Calculated properties

1. HfN (Fm-3m), C trapped at a vacancy of Hf: r²SCAN+rVV10 on rescaled r²SCAN geometries (remark: not checked against measurements) log₁₀(N_vac/N_host) for a trapped C fraction of 0.5 at T = 100 °C -10.1, log₁₀(N_vac/N_host) for a trapped C fraction of 0.5 at T = 400 °C -5.5, log₁₀(N_vac/N_host) for a trapped C fraction of 0.5 at T = 800 °C -3.3